DFT results

Task: estimate the DFT (PBEsol) result for Ag4 Se8 Sn3 (R-3m) ((11-20) plane strained biaxially by -2.4%).
Answer: density of states within about 0.4 eV of the Fermi energy 0.314 states/eV per atom, ΔE vs. the undeformed cell 7.946 meV per atom and mean in-plane normal stress in the tension-positive convention -2.080 GPa

Task: estimate the HSE06 hybrid DFT result for Mo3 O8 Ta1 (R-3).
Answer: density of states within about 0.4 eV of the Fermi energy 0.172 states/eV per atom and spin polarization ratio near the Fermi energy 100 %

Q: What does HSE06 hybrid DFT give for LaCe2Fe3Ge9 (Fmm2) (+0.5% biaxial strain in the (001) plane)?
A: The density of states within about 0.4 eV of the Fermi energy is 0.441 states/eV per atom.

Q: What does HSE06 hybrid DFT give for Cu4 Sc1 Y1 Zr6 (Amm2)?
A: The density of states within about 0.4 eV of the Fermi energy is 0.724 states/eV per atom.

Task: estimate the DFT-LDA result for Cr1 Sn2 (Fddd).
Answer: density of states within about 0.4 eV of the Fermi energy 0.876 states/eV per atom

Q: What does r2SCAN meta-GGA give for Sc2AsSb (R-3m) (P2/m order with 50% unlike pairs)?
A: The density of states within about 0.4 eV of the Fermi energy is 0.166 states/eV per atom and the energy relative to the R-3m ordering is -0.002 meV per atom.

Task: estimate the vdW-DF-cx result for alpha-Ti3AlC2 ([1-100]–[0001] shear strain: +1.5%).
Answer: density of states within about 0.4 eV of the Fermi energy 0.326 states/eV per atom

Q: What does GAM give for Mo1 S8 Sn2 Zr1 (C2/m) (-1.2% [100] uniaxial strain)?
A: The density of states within about 0.4 eV of the Fermi energy is 0.462 states/eV per atom.

Q: What does DFT (PBEsol) give for Hf1 Sc2 Zn6 Zr3 (I4mm) ((001) plane strained biaxially by +1%)?
A: The density of states within about 0.4 eV of the Fermi energy is 0.728 states/eV per atom, the ΔE vs. the undeformed cell is 0.759 meV per atom and the mean in-plane normal stress in the tension-positive convention is 0.678 GPa.

Q: What does vdW-DF-C09 give for Co1 O8 Sr4 Ti1 (Cmmm) (at 12 gigapascals)?
A: The density of states within about 0.4 eV of the Fermi energy is 0.334 states/eV per atom, the spin polarization ratio near the Fermi energy is -62.83 % and the maximum local spin moment is 0.702 μB.

Q: What does r2SCAN meta-GGA give for Ga1 Se2 Y3 (C2/m)?
A: The density of states within about 0.4 eV of the Fermi energy is 0.362 states/eV per atom and the energy relative to the Immm ordering is 24.28 meV per atom.

Q: What does HSE06 hybrid DFT give for Ir1 Mo1 O9 Ti1 (P4mm) (remark: doubtful: the cell isn't fully relaxed)?
A: The density of states within about 0.4 eV of the Fermi energy is 0.131 states/eV per atom and the maximum local spin moment is 0.851 μB.

Task: estimate the DFT (PBEsol) result for La2 N1 O1 Pd4 Si4 (P4/mmm).
Answer: density of states within about 0.4 eV of the Fermi energy 0.405 states/eV per atom

Q: What does MVS give for Cu2 Mg3 P4 Zn2 (P-3m1) (-1.6% [11-20] uniaxial strain)?
A: The density of states within about 0.4 eV of the Fermi energy is 0.040 states/eV per atom.

Q: What does DFT (PBEsol) give for CoAsS (P21/c)?
A: The density of states within about 0.4 eV of the Fermi energy is 0.164 states/eV per atom.

Task: estimate the DFT-LDA result for AuCu3-type UAl3.
Answer: density of states within about 0.4 eV of the Fermi energy 1.502 states/eV per atom and maximum local spin moment 1.784 μB

Task: estimate the BLYP result for Ag12 Bi1 In3 (Im-3m) (-3.6% [001] uniaxial strain) (remark: doubtful: the k-mesh, or the interpolation on it, may be too coarse).
Answer: density of states within about 0.4 eV of the Fermi energy 0.307 states/eV per atom

Task: estimate the HISS result for Al1 Hf1 N6 Zr4 (C2/m).
Answer: density of states within about 0.4 eV of the Fermi energy 0.195 states/eV per atom

Q: What does v2-sregTM give for S1 Sc5 Se4 Si1 (C2/m) ((001) plane strained biaxially by -3%)?
A: The density of states within about 0.4 eV of the Fermi energy is 0.230 states/eV per atom.

Q: What does DFT (PBEsol) give for Ni4 Ti3 (R-3) (at 12 gigapascals)?
A: The density of states within about 0.4 eV of the Fermi energy is 0.856 states/eV per atom.

Q: What does SOGGA give for UAuSb2 (P4/nmm)?
A: The density of states within about 0.4 eV of the Fermi energy is 1.643 states/eV per atom and the maximum local spin moment is 2.166 μB.

Task: estimate the DFT (PBEsol) result for Ti3Cu4SiGe (P-62c).
Answer: density of states within about 0.4 eV of the Fermi energy 0.527 states/eV per atom and energy relative to the P-6 ordering 0.983 meV per atom

Q: What does HSE06 hybrid DFT give for Re1 S8 W1 Zr2 (Pmm2)?
A: The density of states within about 0.4 eV of the Fermi energy is 0.201 states/eV per atom.

Task: estimate the AM05 result for Hf3TiC2S2 (P3m1).
Answer: density of states within about 0.4 eV of the Fermi energy 0.237 states/eV per atom

Q: What does OFR2 give for Co6Ga5Ge (Cmmm) (spins alternating (001) planes)?
A: The density of states within about 0.4 eV of the Fermi energy is 0.470 states/eV per atom and the maximum local spin moment is 0.608 μB.

Task: estimate the vdW-DF-cx result for Hf5 Se9 Te1 (P3m1) ((0001) plane strained biaxially by +2%).
Answer: density of states within about 0.4 eV of the Fermi energy 0.178 states/eV per atom

Task: estimate the r2SCAN+rVV10 result for O1 S2 Se3 Sn4 Te2 (Pm) ((001) plane strained biaxially by +0.8%).
Answer: density of states within about 0.4 eV of the Fermi energy 0.201 states/eV per atom, ΔE vs. the undeformed cell 0.999 meV per atom and mean in-plane normal stress in the tension-positive convention 0.883 GPa

Task: estimate the DFT (PBEsol) result for Hf2 Ni2 Pd2 Sb4 Ti1 (Pm) (at 4 gigapascals).
Answer: density of states within about 0.4 eV of the Fermi energy 0.405 states/eV per atom

Q: What does r2SCAN meta-GGA give for Ag3 Nb1 Pd1 Pt1 (P1)?
A: The density of states within about 0.4 eV of the Fermi energy is 0.582 states/eV per atom and the energy relative to the Pm ordering is -0.701 meV per atom.

Task: estimate the BEEF-vdW result for Ge3 W5 (I4/mcm) ([100]–[001] shear strain: +4.5%).
Answer: density of states within about 0.4 eV of the Fermi energy 0.618 states/eV per atom

Task: estimate the HSE06 hybrid DFT result for Mo2 S8 Sn1 Ti1 (P2/m) (at 4 gigapascals).
Answer: density of states within about 0.4 eV of the Fermi energy 0.176 states/eV per atom

Task: estimate the HSE06 hybrid DFT result for Au4 Bi1 In2 Sb1 (Amm2).
Answer: density of states within about 0.4 eV of the Fermi energy 0.325 states/eV per atom